Calculated properties

Task: estimate the r²SCAN result for Ti4TaC4 [I4/m].
Answer: volumetric mass density 6.78 g/cm3, E$_{compound}$ − E$_{competing}$ phases 55 meV per atom, cohesive energy of the solid 7.23 eV/atom and N(E$_F$) 0.43 per eV per atom

Task: estimate the r2SCAN+rVV10 result for Gd$_7$Ni$_2$Te$_2$ [Imm2].
Answer: volumetric mass density 8.26 g/cm3, E$_{compound}$ − E$_{competing}$ phases 11 meV per atom, cohesive energy of the solid 4.79 eV/atom and N(E$_F$) 0.77 per eV per atom

Task: estimate the r²SCAN result for Ce$_3$Mn$_4$Pb$_4$ [Immm].
Answer: volumetric mass density 8.72 g/cm3, E$_{compound}$ − E$_{competing}$ phases 90 meV per atom, cohesive energy of the solid 3.60 eV/atom and N(E$_F$) 0.70 per eV per atom

Task: estimate the r2SCAN+U result for Cu$_{15}$Mg$_8$MnO$_{32}$ [C2/m].
Answer: volumetric mass density 4.57 g/cm3 and E$_{compound}$ − E$_{competing}$ phases 118 meV per atom

Experimentally, Co2SiO4 (Imma) has a density of 5.044 g/cm³ (beta (modified spinel), from unit cell).
Q: What does r²SCAN give for Co2SiO4 [Imma]?
A: The volumetric mass density is 5.10 g/cm3, the E$_{compound}$ − E$_{competing}$ phases is 67 meV per atom and the cohesive energy of the solid is 5.55 eV/atom.

Task: estimate the r2SCAN+U result for Sr$_{15}$Cu$_8$Ir$_8$SbO$_{48}$ [P1].
Answer: volumetric mass density 7.13 g/cm3 and E$_{compound}$ − E$_{competing}$ phases 40 meV per atom

Task: estimate the r²SCAN result for Pr3Ni4Ge4 [Immm].
Answer: volumetric mass density 7.61 g/cm3, E$_{compound}$ − E$_{competing}$ phases -3 meV per atom and N(E$_F$) 0.71 per eV per atom

Task: estimate the r²SCAN result for NaLuO$_2$ [R$\bar{3}$m].
Answer: volumetric mass density 7.31 g/cm3, E$_{compound}$ − E$_{competing}$ phases -141 meV per atom and cohesive energy of the solid 5.83 eV/atom

Task: estimate the r²SCAN result for Zr$_2$Ir$_6$B [Fm$\bar{3}$m].
Answer: volumetric mass density 17.01 g/cm3, E$_{compound}$ − E$_{competing}$ phases -130 meV per atom, cohesive energy of the solid 7.57 eV/atom and N(E$_F$) 0.36 per eV per atom

Task: estimate the r²SCAN result for Pd$_3$HgPbSe$_2$ [R$\bar{3}$m].
Answer: volumetric mass density 9.92 g/cm3, E$_{compound}$ − E$_{competing}$ phases 1 meV per atom, cohesive energy of the solid 3.34 eV/atom and N(E$_F$) 0.38 per eV per atom

Task: estimate the r²SCAN result for Sc$_8$CoZn$_2$ [C2/m].
Answer: volumetric mass density 4.00 g/cm3, E$_{compound}$ − E$_{competing}$ phases 28 meV per atom, cohesive energy of the solid 3.82 eV/atom and N(E$_F$) 0.56 per eV per atom

Q: What does r2SCAN+rVV10 give for Zr5C3N2 [R-3m]?
A: The volumetric mass density is 6.85 g/cm3, the E$_{compound}$ − E$_{competing}$ phases is 8 meV per atom, the cohesive energy of the solid is 7.74 eV/atom and the N(E$_F$) is 0.20 per eV per atom.

Q: What does r²SCAN give for Zr2Ni6Si [C2/m]?
A: The volumetric mass density is 8.15 g/cm3, the E$_{compound}$ − E$_{competing}$ phases is 19 meV per atom, the cohesive energy of the solid is 5.46 eV/atom and the N(E$_F$) is 0.68 per eV per atom.

Task: estimate the r²SCAN result for Cu2TmGe2 [I4/mmm].
Answer: volumetric mass density 9.00 g/cm3, E$_{compound}$ − E$_{competing}$ phases -13 meV per atom and N(E$_F$) 0.19 per eV per atom

Task: estimate the revTPSS result for V$_4$C$_3$ [Cmmm].
Answer: volumetric mass density 5.81 g/cm3 and N(E$_F$) 0.62 per eV per atom

Task: estimate the r²SCAN result for Sc$_3$Zr$_5$N$_8$ [R$\bar{3}$m].
Answer: volumetric mass density 6.19 g/cm3, E$_{compound}$ − E$_{competing}$ phases 7 meV per atom, cohesive energy of the solid 6.99 eV/atom and N(E$_F$) 0.24 per eV per atom

Q: What does r²SCAN give for BiSc16Ge15O56 [R-3m]?
A: The volumetric mass density is 5.36 g/cm3, the E$_{compound}$ − E$_{competing}$ phases is 38 meV per atom and the cohesive energy of the solid is 5.94 eV/atom.

Q: What does r2SCAN0 give for Hf$_7$OsO$_{16}$ [Fm$\bar{3}$m]?
A: The volumetric mass density is 11.19 g/cm3.

Task: estimate the r2SCAN+rVV10 result for Rh$_2$AgZn$_3$ [Cmmm].
Answer: volumetric mass density 10.29 g/cm3, E$_{compound}$ − E$_{competing}$ phases -1 meV per atom, cohesive energy of the solid 3.68 eV/atom and N(E$_F$) 0.14 per eV per atom

Measurements on YSBr (Pmmn) find a density of 3.79 g/cm³ (FeOCl type, X-ray density).
Task: estimate the r2SCAN+rVV10 result for YSBr [Pmmn].
Answer: volumetric mass density 3.82 g/cm3, E$_{compound}$ − E$_{competing}$ phases -9 meV per atom and cohesive energy of the solid 5.27 eV/atom

Task: estimate the r2SCAN+rVV10 result for Ba$_2$NCl [R$\bar{3}$m].
Answer: volumetric mass density 4.93 g/cm3, E$_{compound}$ − E$_{competing}$ phases -54 meV per atom and cohesive energy of the solid 4.30 eV/atom

Task: estimate the r²SCAN result for MoGa$_{26}$As$_{27}$ [F$\bar{4}$3m].
Answer: volumetric mass density 5.30 g/cm3, E$_{compound}$ − E$_{competing}$ phases 45 meV per atom, cohesive energy of the solid 3.31 eV/atom and N(E$_F$) 0.00 per eV per atom

Task: estimate the r²SCAN result for Sr$_5$CaO$_6$ [C2/m].
Answer: volumetric mass density 4.79 g/cm3, E$_{compound}$ − E$_{competing}$ phases 17 meV per atom and cohesive energy of the solid 5.33 eV/atom

Task: estimate the r2SCAN+rVV10 result for TlTaS$_3$ [Pnma].
Answer: volumetric mass density 6.96 g/cm3, E$_{compound}$ − E$_{competing}$ phases -36 meV per atom and cohesive energy of the solid 4.94 eV/atom